Task: estimate the TASK result for interstitial O near the interface of amorphous ZrO2 on amorphous Al2O3 (2.6 Å into the amorphous Al2O3 from interface 2, bonded to 2 Al + 1 O at charge +2, bonded to 3 Al at charge -2) (remark: one site in one model; one charge is only metastable; the glass itself may hold the carrier; the same calculation in HSE06 missed its lab check).
Answer: +1/0 trap level above the valence band edge of amorphous ZrO2 0.23 eV